[r²SCAN] VSi5C6 in P3m1, No. 156: energy of formation = -0.24 eV/atom
[GGA-PBEsol] Co2AuSi2 in P4/mbm, No. 127: energy of formation = -0.41 eV/atom
[GGA-PBEsol] TaSnSe2 in P-6m2, No. 187: energy of formation = -0.67 eV/atom
[LDA] Mg3Hf2 in R-3m, No. 166: energy of formation = 0.04 eV/atom
[PET-OMat-S (machine-learned potential)] MgScSe2 in R-3m, No. 166: energy of formation = -1.35 eV/atom
[LDA] Nb2CN in Amm2, No. 38 (remark: doubtful: it includes the strain energy of another functional's geometry): energy of formation = -0.98 eV/atom
[BEEF-vdW] Zr3SiC in Pm-3m, No. 221: energy of formation = -0.46 eV/atom
[LDA] B2 CaO: energy of formation = -2.93 eV/atom; vs experimental value: CaO (cubic, Fm-3m): formation enthalpy -634.9 kJ/mol (298 K)
[LDA] Cd3HgZn2Te6 in Cm: energy of formation = -0.34 eV/atom
[rVV10] Hf2S3Se in P-3m1, No. 164: energy of formation = -1.59 eV/atom
[RPA@r2SCAN] B3 BeSe: energy of formation = -1.04 eV/atom
[MS2] CaZn2Ag2 in I4/mmm, No. 139 (remark: doubtful: it includes the strain energy of another functional's geometry): energy of formation = -0.17 eV/atom
[LDA] AgInAu in Ima2, No. 46: energy of formation = -0.09 eV/atom
[PET-MAD-S 1.6 (machine-learned potential)] NaRhSSe in R3m, No. 160: energy of formation = -0.87 eV/atom
[vdW-DF3-opt1] TiMo3Si2 in Fmm2, No. 42: energy of formation = -0.42 eV/atom
[rMS-RPBEl] Zr6AuP2 in P-62m, No. 189 (remark: doubtful: it includes the strain energy of another functional's geometry): energy of formation = -0.84 eV/atom